DFT results

| Crystal | Space group | Case | Theory | Remark | Result | measured |
|---|---|---|---|---|---|---|
| NbSbI | P-6m2, hexagonal | Te dopant on an I site (Te_{I}), 12.5% Te doping | rev-vdW-DF2 | - | lattice parameter along the a axis 3.472 Å; c-axis length 14.65 Å; average of the 3 shortest interatomic distances from the doping site 2.778 Å; relative variation of the volume per atom 0.168 % | - |
| NiLa2S4(100) | I4/mmm, tetragonal | 9.4 Å slab | PW91 | - | density of states N(E) averaged over approximately EF ± 0.2 eV 0.469 states/eV per atom; highest spin moment of any atom 0.988 μB | - |
| gamma-lithium metaaluminate(001) | - | 11.0 Å slab | GGA-PBEsol | - | mean nearest-neighbour distance 1.769 Å; slab thickness between the outermost nuclei 9.563 Å; minimum interatomic distance 1.668 Å | - |
| GaIn3Se4 | P3m1, trigonal | neutral In-on-Ga antisite (In_{Ga}), 32-atom host supercell | PBE+D3(BJ) | - | average outward displacement of the defect's nearest neighbors 0.132 Å; max. displacement of host atoms 0.171 Å | - |
| In2Au(110) | Fm-3m, cubic | 4.6 Å slab | GGA-PBEsol | doubtful | density of states N(E) averaged over approximately EF ± 0.2 eV 0.508 states/eV per atom | - |
| MgZn3S2Se2 | P3m1 | neutral Se vacancy (next to 3 Mg and 1 Zn), 32-atom cell | GGA-PBE | - | calculated widest band gap in the vicinity of the Fermi level 1.028 eV; calculated energy separation between the highest filled and lowest empty states 1.028 eV | - |
| NaCoF4 | Cmmm | (010) surface, 3.6 Å film | GGA-PBEsol | - | highest spin moment of any atom 2.975 μB | - |
| Mg5ZnO6 | Cmmm | (010) surface, 19.0 Å film | PBE+D3(BJ) | - | E_vac − E_VBM 4.11 eV | - |
| Si5C | P3m1 | - | MEAM (force field) | - | average volume per atom 16.9 Å^3/atom | - |
| cubic diamond (carbon) | - | (110) slab, H-terminated 6.3 Å slab | GGA-PBE | - | slab thickness between the outermost non-H nuclei 5.000 Å; minimum interatomic distance excluding H atoms 1.525 Å | - |
| Fe | Fm-3m | (111) surface, 3.9 Å film | r²SCAN | doubtful | surface energy 2.80 J m⁻² | Fe (Im-3m): mean surface energy = 2 J/m² (rounded value) |
| Sn3HfSe8 | P-3m1, trigonal | - | PBE+D3(BJ) | - | G_Hill 18.68 GPa; VRH-averaged elastic modulus E 47.40 GPa; elastic tensor component C11 96.11 GPa; elastic tensor component C12 30.36 GPa; elastic tensor component C13 17.27 GPa; elastic tensor component C33 32.75 GPa | - |
| B1 yttrium antimonide(001) | - | 18.6 Å slab | GGA-PBE | - | mean nearest-neighbour distance 3.070 Å; slab thickness between the outermost nuclei 15.77 Å; minimum interatomic distance 3.004 Å | - |
| Ga2CaP2(11-20) | P63/mmc, hexagonal | 5.8 Å slab | PBE+D3 | - | calculated energy gap 0.00 eV | - |
| orthorhombic chromium monoboride(001) | - | 14.5 Å slab | r²SCAN | doubtful | density of states N(E) averaged over approximately EF ± 0.2 eV 0.540 states/eV per atom; spin polarisation in the vicinity of the Fermi level 8.89 %; highest spin moment of any atom 1.945 μB | - |
| CoIr(11-20) | R-3m, rhombohedral | 8.0 Å slab | GGA-PBE | not the ground state | work function Φ 4.57 eV | - |
| Sn6SiGeO16 | Immm, orthorhombic | - | GGA-PBE | - | enthalpy of mixing ΔH_mix from the Cmmm end members Sn3GeO8 and Sn3SiO8 2.692 meV atom⁻¹ | - |
| Al2GaN3 | P3m1, trigonal | neutral interstitial Li atom (Li_{i}), 24-atom simulation cell, with respect to the elemental phases | PBE+D3(BJ) | doubtful: it includes the strain energy of another functional's geometry | formation energy E_f 2.20 eV | - |
| α-beryllium chloride | - | neutral native Be interstitial (Be_{i}), 30-atom host supercell | LDA | - | calculated widest band gap in the vicinity of the Fermi level 4.620 eV; calculated energy separation between the highest filled and lowest empty states 4.620 eV | - |
| SiGe3O8 | C2, monoclinic | - | GGA-PBEsol | - | lattice parameter along the a axis 7.037 Å; b-axis lattice constant 7.028 Å; c-axis length 7.094 Å; cell angle beta (conventional cell) 90.03 ° | - |
| orthorhombic AgCsCl2(001) | - | 5.8 Å slab | RPBE+D3(BJ) | - | E_vac − E_VBM 5.30 eV | - |
| Bi2Sb2Se3S3 | Cm, monoclinic | - | HSE | - | calculated energy gap 0.48 eV | - |
| VTa5N6 | P-6, hexagonal | - | SCAN | - | density of states N(E) averaged over approximately EF ± 0.4 eV 0.155 states/eV per atom | - |
| B2NP(11-20) | P3m1, trigonal | 5.8 Å slab | GGA-PBEsol | - | CBM depth below vacuum 4.49 eV | - |
| cubic boron antimonide | - | neutral Sb-site vacancy (V_{Sb}), 32-atom host supercell | r²SCAN | - | total spin magnetic moment of the cell 1 μB; highest spin moment of any atom 0.128 μB | - |
| InSc2YN4(010) | C2/m, monoclinic | 6.6 Å slab | GGA-PBEsol | - | CBM depth below vacuum 2.90 eV | - |
| InAl4GaN6 | P1 | - | PET-MAD-S 1.6+D3(BJ) (machine-learned potential) | - | G_Hill 112.1 GPa; VRH-averaged elastic modulus E 281.9 GPa; highest zone-center phonon frequency of the computed cell 764.3 cm^-1; enthalpy of mixing ΔH_mix from the R3 end members InGa5N6 and InAl5N6 -2.942 meV atom⁻¹; polycrystalline Poisson's ratio ν (Hill average) 0.258; estimated Vickers hardness (empirical correlation) 16.92 GPa | - |
| NbTiSr2O6 | P4/mmm, tetragonal | Hf dopant on a Ti site (Hf_{Ti}), on 1 of 4 sublattice sites | r²SCAN | - | lattice parameter along the a axis 5.659 Å; c-axis length 4.003 Å; relative variation of the volume per atom 2.003 % | - |
| Sb4Se3Te3 | Pm, monoclinic | - | r²SCAN | doubtful: the gap is so narrow that the bands may be inverted | hole conductivity effective mass (directional harmonic mean) 0.067 mₑ | - |
| MgSrO2(001) | Pnma, orthorhombic | 16.3 Å slab | PBE0@PBE | - | E_vac − E_VBM 7.16 eV | - |
| cobalt(110) | Fm-3m, cubic | 13.7 Å slab | GGA-PBEsol | - | calculated energy gap 0.00 eV | bulk Co (A1, Fm-3m): band gap = 0 eV (metallic, no gap) |
| Al4B4N4Sb3As | P-6m2 | - | PBE+D3(BJ) | - | density 3.952 g cm⁻³; mean nearest-neighbour distance 1.949 Å; lattice parameter along the a axis 6.835 Å; c-axis length 6.723 Å; mean As–neighbor distance (3 nearest neighbors) 1.861 Å; mean Sb–neighbor distance (3 nearest neighbors) 2.013 Å | - |